tetragonal ZnSrSi₂N₄ (I4̄)
functional: PET-MAD-S 1.6 (machine-learned potential)
bulk modulus B: 156 GPa

monoclinic ordered MgS₀.₄Se₀.₂Te₀.₄ (Cm)
functional: PET-OMat-S (machine-learned potential)
bulk modulus B: 43 GPa

hexagonal CaGe₂Si₂ (P6₃/mmc)
functional: PBEsol
bulk modulus B: 58 GPa

tetragonal GaNi₂Ag (P4/mmm)
functional: MACE-MPA-0 (machine-learned potential)
bulk modulus B: 148 GPa

rhombohedral BiAgLi₂F₆ (R3)
functional: PET-MAD-S 1.6+D3(BJ) (machine-learned potential)
bulk modulus B: 48 GPa

rhombohedral Ag₂PdLa (R3m)
functional: SevenNet-l3i5 (machine-learned potential)
bulk modulus B: 76 GPa

cubic RhAgCs₂Cl₆ (Fm3̄m)
functional: PBEsol
bulk modulus B: 38 GPa

tetragonal Ag₈ScHf (P4/m)
functional: PBEsol
bulk modulus B: 124 GPa

cubic Au₃Ir (Pm3̄m)
functional: SevenNet-0 (machine-learned potential)
bulk modulus B: 164 GPa

rhombohedral Al₂GaB₂N₅ (R3m)
functional: PET-MAD-S 1.6 (machine-learned potential)
bulk modulus B: 243 GPa

cubic InAgTi₆ (Pm3̄)
functional: HSE06
bulk modulus B: 125 GPa

Ca4ZnIn (P4/mmm)
functional: PBEsol
bulk modulus B: 27 GPa

tetragonal NiCo₂FeN (P4/mmm)
functional: HSE06
bulk modulus B: 182 GPa

hexagonal WP (P6̄m2)
functional: PET-OMAD-S (machine-learned potential)
bulk modulus B: 244 GPa

orthorhombic SrLiP (Cmcm)
functional: PET-OMAD-S (machine-learned potential)
bulk modulus B: 45 GPa

rhombohedral CdB₂GeO₆ (R3̄)
functional: PBEsol
bulk modulus B: 159 GPa